DFT results

We ran GAM on Mo₂NbS₈Ti (Imm2) and found that its DOS within ~0.4 eV of EF is 0.240 states/eV per atom, its spin polarization ratio near the Fermi energy is 38.56 % and its largest atomic spin magnetic moment is 0.426 μ_B.
When Bi₃S₂SbSe₄ (Pm) is calculated with r2SCAN+D3(BJ), the average distance from Sb to its 6 nearest neighbors is 2.850 angstrom and the average distance from Bi to its 6 nearest neighbors is 2.938 angstrom.
When Br₃InSn(112̄0) surface (R3c) (film thickness 8.0 Å) is calculated with HISS, the computed band gap is 3.19 eV.
We ran LDA on Pt₃Ru(110) surface (P4/mmm) (film thickness 9.7 Å) and found that its electron work function is 5.83 eV.
We ran HSE06 on AuFePd₃ (C2/c) (remark: doubtful: it includes the strain energy of another functional's geometry) and found that its formation enthalpy is -0.27 eV/atom.
When neutral interstitial iron in FeNa₄O₃ (Cc) (48 atoms/cell) is calculated with TM (remark: doubtful: the run may have ended in a false, metastable or unconverged electronic or spin state), the M_tot per cell is 22 μ_B.
When a phosphorus-on-selenium substitution in Ir₂Se₄Zn (I4₁/amd) (on 1 of 16 sublattice sites) is calculated with LDA, the ΔE_sub is 0.06 eV.
We ran PET-OMat-S (machine-learned potential) on a ruthenium-on-tantalum substitution in Ba₂BiO₆Ta (C2/m) (on 1 of 4 sublattice sites) and found that its ΔE_sub is 7.18 eV.